Relaxed structures from a DFT study of Be (P63/mmc); in tension along [0001]

They can include metastable forms, forms that only their symmetry keeps from distorting, and reference structures, such as a clean host or a free molecule. Many lattices were held, and may come from another functional.

The crystal (Be), relaxed in r2SCAN with its tensile strain held at 1% and its other strains free:
{"group": "P6_3/mmc", "cell": {"a": 2.263, "c": 3.606}, "sites": [["Be", "2c", "1/3", "2/3", 0.25]]}

The crystal (Be), relaxed in r2SCAN with its tensile strain held at 2.5% and its other strains free:
{"group": "P6_3/mmc", "cell": {"a": 2.264, "c": 3.659}, "sites": [["Be", "2c", "1/3", "2/3", 0.25]]}

The crystal (Be), relaxed in r2SCAN with its tensile strain held at 5% and its other strains free:
{"group": "P6_3/mmc", "cell": {"a": 2.263, "c": 3.748}, "sites": [["Be", "2c", "1/3", "2/3", 0.25]]}

The crystal (Be), relaxed in r2SCAN with its tensile strain held at 7.5% and its other strains free:
{"group": "P6_3/mmc", "cell": {"a": 2.257, "c": 3.838}, "sites": [["Be", "2c", "1/3", "2/3", 0.25]]}

The crystal (Be), relaxed in r2SCAN with its tensile strain held at 10% and its other strains free:
{"group": "P6_3/mmc", "cell": {"a": 2.251, "c": 3.927}, "sites": [["Be", "2c", "1/3", "2/3", 0.25]]}

The crystal (Be), relaxed in r2SCAN with its tensile strain held at 12.5% and its other strains free:
{"group": "P6_3/mmc", "cell": {"a": 2.243, "c": 4.016}, "sites": [["Be", "2c", "1/3", "2/3", 0.25]]}

The crystal (Be), relaxed in r2SCAN with its tensile strain held at 15% and its other strains free:
{"group": "P6_3/mmc", "cell": {"a": 2.236, "c": 4.105}, "sites": [["Be", "2c", "1/3", "2/3", 0.25]]}

The crystal (Be), relaxed in r2SCAN with its tensile strain held at 20% and its other strains free:
{"group": "P6_3/mmc", "cell": {"a": 2.221, "c": 4.284}, "sites": [["Be", "2c", "1/3", "2/3", 0.25]]}

The crystal (Be), relaxed in r2SCAN with its tensile strain held at 22.5% and its other strains free:
{"group": "P6_3/mmc", "cell": {"a": 2.215, "c": 4.373}, "sites": [["Be", "2c", "1/3", "2/3", 0.25]]}

The crystal (Be), relaxed in r2SCAN with its tensile strain held at 25% and its other strains free:
{"group": "P6_3/mmc", "cell": {"a": 2.21, "c": 4.462}, "sites": [["Be", "2c", "1/3", "2/3", 0.25]]}

The crystal (Be), relaxed in r2SCAN with its tensile strain held at 17.5% and its other strains free:
{"group": "P6_3/mmc", "cell": {"a": 2.228, "c": 4.195}, "sites": [["Be", "2c", "1/3", "2/3", 0.25]]}

The crystal (Be), relaxed in PBEsol with its tensile strain held at 1% and its other strains free:
{"group": "P6_3/mmc", "cell": {"a": 2.257, "c": 3.596}, "sites": [["Be", "2c", "1/3", "2/3", 0.25]]}

The crystal (Be), relaxed in PBEsol with its tensile strain held at 2.5% and its other strains free:
{"group": "P6_3/mmc", "cell": {"a": 2.257, "c": 3.65}, "sites": [["Be", "2c", "1/3", "2/3", 0.25]]}

The crystal (Be), relaxed in PBEsol with its tensile strain held at 5% and its other strains free:
{"group": "P6_3/mmc", "cell": {"a": 2.256, "c": 3.739}, "sites": [["Be", "2c", "1/3", "2/3", 0.25]]}

The crystal (Be), relaxed in PBEsol with its tensile strain held at 7.5% and its other strains free:
{"group": "P6_3/mmc", "cell": {"a": 2.251, "c": 3.828}, "sites": [["Be", "2c", "1/3", "2/3", 0.25]]}

The crystal (Be), relaxed in PBEsol with its tensile strain held at 10% and its other strains free:
{"group": "P6_3/mmc", "cell": {"a": 2.243, "c": 3.917}, "sites": [["Be", "2c", "1/3", "2/3", 0.25]]}

The crystal (Be), relaxed in PBEsol with its tensile strain held at 12.5% and its other strains free:
{"group": "P6_3/mmc", "cell": {"a": 2.234, "c": 4.006}, "sites": [["Be", "2c", "1/3", "2/3", 0.25]]}

The crystal (Be), relaxed in PBEsol with its tensile strain held at 17.5% and its other strains free:
{"group": "P6_3/mmc", "cell": {"a": 2.217, "c": 4.184}, "sites": [["Be", "2c", "1/3", "2/3", 0.25]]}

The crystal (Be), relaxed in PBEsol with its tensile strain held at 20% and its other strains free:
{"group": "P6_3/mmc", "cell": {"a": 2.211, "c": 4.273}, "sites": [["Be", "2c", "1/3", "2/3", 0.25]]}

The crystal (Be), relaxed in PBEsol with its tensile strain held at 22.5% and its other strains free:
{"group": "P6_3/mmc", "cell": {"a": 2.206, "c": 4.362}, "sites": [["Be", "2c", "1/3", "2/3", 0.25]]}

The crystal (Be), relaxed in PBEsol with its tensile strain held at 25% and its other strains free:
{"group": "P6_3/mmc", "cell": {"a": 2.201, "c": 4.451}, "sites": [["Be", "2c", "1/3", "2/3", 0.25]]}

The crystal (Be), relaxed in PBEsol with its tensile strain held at 15% and its other strains free:
{"group": "P6_3/mmc", "cell": {"a": 2.226, "c": 4.095}, "sites": [["Be", "2c", "1/3", "2/3", 0.25]]}

The crystal (Be), relaxed in RPBE with its tensile strain held at 1% and its other strains free:
{"group": "P6_3/mmc", "cell": {"a": 2.283, "c": 3.63}, "sites": [["Be", "2c", "1/3", "2/3", 0.25]]}

The crystal (Be), relaxed in RPBE with its tensile strain held at 2.5% and its other strains free:
{"group": "P6_3/mmc", "cell": {"a": 2.282, "c": 3.684}, "sites": [["Be", "2c", "1/3", "2/3", 0.25]]}

The crystal (Be), relaxed in RPBE with its tensile strain held at 5% and its other strains free:
{"group": "P6_3/mmc", "cell": {"a": 2.28, "c": 3.774}, "sites": [["Be", "2c", "1/3", "2/3", 0.25]]}

The crystal (Be), relaxed in RPBE with its tensile strain held at 7.5% and its other strains free:
{"group": "P6_3/mmc", "cell": {"a": 2.273, "c": 3.864}, "sites": [["Be", "2c", "1/3", "2/3", 0.25]]}

The crystal (Be), relaxed in RPBE with its tensile strain held at 10% and its other strains free:
{"group": "P6_3/mmc", "cell": {"a": 2.265, "c": 3.954}, "sites": [["Be", "2c", "1/3", "2/3", 0.25]]}

The crystal (Be), relaxed in RPBE with its tensile strain held at 12.5% and its other strains free:
{"group": "P6_3/mmc", "cell": {"a": 2.255, "c": 4.044}, "sites": [["Be", "2c", "1/3", "2/3", 0.25]]}

The crystal (Be), relaxed in RPBE with its tensile strain held at 17.5% and its other strains free:
{"group": "P6_3/mmc", "cell": {"a": 2.238, "c": 4.223}, "sites": [["Be", "2c", "1/3", "2/3", 0.25]]}

The crystal (Be), relaxed in RPBE with its tensile strain held at 20% and its other strains free:
{"group": "P6_3/mmc", "cell": {"a": 2.23, "c": 4.313}, "sites": [["Be", "2c", "1/3", "2/3", 0.25]]}

The crystal (Be), relaxed in RPBE with its tensile strain held at 22.5% and its other strains free:
{"group": "P6_3/mmc", "cell": {"a": 2.225, "c": 4.403}, "sites": [["Be", "2c", "1/3", "2/3", 0.25]]}

The crystal (Be), relaxed in RPBE with its tensile strain held at 15% and its other strains free:
{"group": "P6_3/mmc", "cell": {"a": 2.246, "c": 4.134}, "sites": [["Be", "2c", "1/3", "2/3", 0.25]]}
